DFT results

clean Ru(0001) surface, reaction HexSH → C6H13S* + H* (by C-H scission; HexSH = hexanethiol), simulation cell cross-section 1.01 nm² by r²SCAN+rVV10 (remark: this method missed its lab check on barriers; a lower path may exist) → activation energy E_a referenced to the adsorbed state 0.63 eV, saddle-point energy relative to the isolated reactants -1.69 eV
PtAl (P213), isolated [100] nanowire with a diameter of 0.87 nm, made, wire stoichiometry Al10Pt10, 20 atoms in the 1D unit cell by RPBE on rescaled r²SCAN geometries → density of states at the Fermi level 0.269 states/(eV atom)
isolated Zr⁰–Ta⁰ atom pair, lowest-energy electronic solution found, vs. two non-interacting atoms by scalar-relativistic r²SCAN (remark: not checked against measurements) → interaction energy ΔE_int at 0.35 Å 9828.3 eV, interaction energy ΔE_int at 0.4 Å 6741.3 eV, interaction energy ΔE_int at 0.45 Å 4737.5 eV, interaction energy ΔE_int at 0.5 Å 3349.0 eV, interaction energy ΔE_int at 0.6 Å 1751.0 eV, interaction energy ΔE_int at 0.7 Å 992.7 eV
formation of 2 CH2* from C2H4* on the Si termination of TiSi(210) (cell axes ordered b < c < a) by r²SCAN+rVV10//rev-vdW-DF2 (remark: the same calculation in rev-vdW-DF2 missed its lab check) → barrier height from the adsorbed reactant to the transition state 1.20 eV, transition-state level on the energy profile, with the gas-phase reactant as zero 0.35 eV
Mo_Ta defect 1.2 Å beneath the Si-terminated (10-12) surface of TaSi2 by rev-vdW-DF2 (remark: this method missed its lab check on pure metals) → substitutional formation energy E_form (Mo supplied by solid molybdenum, Ta removed to solid tantalum) 0.13 eV, energy of the impurity at this site relative to the same kind of site 4.2 Å deep (negative means more stable here) -0.05 eV
fourth transition state in the aqueous cleavage of the Si-N bond of Si(OH)3-NHSiF3 (a cluster model of silicon nitride) by H3PO4, 3 further explicit waters, etchant at 1 mol/L, associative path; at this point: Si-N breaks and 2 H transfers by ωB97M-V/SMD//B3LYP-D4 → Wiberg bond index of the Si–N bond to the leaving group 0.18, IAO partial charge of the central Si 1.92 e, IAO charge q(N) of the leaving atom -1.03 e
Si(100)-(2×1) with the dangling bond of every dimer atom saturated by one Cl, F atom (bonded to Si of the surface; F-surface Si 1.60 Å) of reacted F2 (split into 2 × F (on Si)), surface coverage 0.85 nm⁻² by r²SCAN ΔSCF on r²SCAN+rVV10 geometries (remark: not checked against measurements; other products may be lower) → ΔBE(F 1s) vs. F bonded to F in F2(g) -5.67 eV, F 1s BE shift due to initial-state effects (reference: F attached to one F in an isolated F2 molecule) -2.68 eV, ΔBE_final-state(F 1s) relative to F bonded to F in F2(g) -2.99 eV
the third transition state in the aqueous cleavage of the Zr-O bond of Zr(OH)3-OZr(OH)3 (a cluster model of ZrO2) by H2PO4⁻, 3 further explicit waters, etchant at 1 mol/L, a path on which the metal first binds the new group; at this point: Zr-O forms by ωB97M-V/SMD//B3LYP-D4 → Wiberg bond index of the Zr–O bond to the leaving group 0.46, IAO partial charge of the central Zr 1.78 e, IAO charge q(O) of the leaving atom -0.82 e, bond order (Wiberg) of the nascent Zr–O bond 0.06
wurtzite AlN (P63mc), vacancy of Al, charge -1, spin 1, about Cs symmetry, nucleus: Al with 4 N at 1.87 to 1.90 Å, 1.87 Å from the atom with the most spin by DD-PBE0 on HSE06 geometries (remark: the isotropic part lacks core polarization) → isotropic hyperfine parameter a for ²⁷Al -13.6 MHz, b(²⁷Al) = (A_∥ − A_iso)/2 0.49 MHz
CH2C adsorbed on Si-terminated t-WSi2(112) by optB88-vdW//rev-vdW-DF2 (remark: the same calculation in rev-vdW-DF2 missed its lab check; the surface itself rearranges) → E_f (vs. CH4(g), H2(g)) 2.07 eV
gas-phase oxidative addition Mo(CH2CHCH2)Cp(CO) + CH3CH2I → Mo(CH2CHCH2)(C2H5)CpI(CO) by transition-state theory with Eckart tunneling on ωB97M-V//ωB97X-D3(BJ) (remark: this method missed its lab check on rates; may be far slower at low pressure; backside and radical paths weren't searched) → log10 of the high-pressure-limit rate constant (cm³ molecule⁻¹ s⁻¹) at 100 °C -26.5, log10 of the high-pressure-limit rate constant (cm³ molecule⁻¹ s⁻¹) at 200 °C -24.3, log10 of the high-pressure-limit rate constant (cm³ molecule⁻¹ s⁻¹) at 300 °C -22.8, log10 of the high-pressure-limit rate constant (cm³ molecule⁻¹ s⁻¹) at 400 °C -21.7
extra Al atom in organosilicate glass (SiCOH) whose bridges are one-quarter CH2, midgap Fermi level by r²SCAN+rVV10 on r²SCAN geometries (remark: not checked against measurements; the glass is a bond-switching model) → stable charge state q 1 e